DFT results

Calculations on intermetallic YRhSn in P6̄2m (elements: metals) with r²SCAN yield a lowest energy change on exchanging the positions of two dissimilar atoms of 1.89 eV.